Simulation summary

Compound; System; Theory; Remark; Q_Bader of Ni (ground state) [e]; net Bader charge of the core-ionized nickel atom, core-hole charge included [e]
pristine (010) facet of Pnma NiSi (smallest lattice constant b); "surface Ni atom (bonded to 5 Si, and to Ti of the adsorbate; 0.1 Å below the adsorbate-free surface's top heavy atom) beside reacted TiBr4 (split into Br3Ti (on Ni and Si) and Br (on Si)), adsorbed at a surface density of 0.89 × 10¹⁴ per cm²"; r²SCAN on r²SCAN+rVV10 geometries; "the thin slab distorts; the surface is metastable, as it has a lower form; other products may be lower"; -0.50; -0.15